Formula; Symmetry; Theory; Result
TbNiGa4; Cmcm, #63; r²SCAN; "bandwidth of hyperbolic dispersion 0.00 eV; ⟨ε2^inter⟩ (800–2500 nm) 44"
Zn4MnSe5; I-4; r2SCAN+rVV10; "principal EFG component Vzz at the Zn site -0.34 ×10²¹ V/m²; electric field gradient asymmetry η at the zinc nucleus 0.71; absolute value of the nuclear quadrupole coupling constant of zinc 1.01 MHz; highest NQR transition frequency for Zn 0.280 MHz; principal EFG component Vzz at the Mn site -0.148 ×10²¹ V/m²; electric field gradient asymmetry η at the manganese nucleus 0.00"
BiV5O10; P1; r2SCAN+U; "⟨q_Bader⟩(Bi) 1.41 e; ⟨q_Bader⟩(V) 2.11 e; ⟨q_Bader⟩(O) -1.20 e"
KTlBa2F8; P2/m; r2SCAN + SOC; "valence-band spin splitting 0.00 meV; linear-in-k valence-band spin-splitting parameter 0.00 eV Å; spin splitting of the conduction band 0.00 meV; linear spin-splitting coefficient of the conduction band 0.00 eV Å"
Ca2GaBiSb; Pmmn, #59; r2SCAN+rVV10; D_calc 5.61 g/cm^3
TaRhAu; Imm2, #44; r²SCAN; "absorptive part of the interband relative permittivity at 3 eV 26; absorptive part of the interband relative permittivity at 5 eV 13"
Mn2SnF6; P-31m, #162; r2SCAN+U; net spin moment 0.00 Bohr magnetons per atom
Nb10Mo; C2/m; r²SCAN; "⟨q_Bader⟩(Nb) 0.08 e; ⟨q_Bader⟩(Mo) -0.76 e"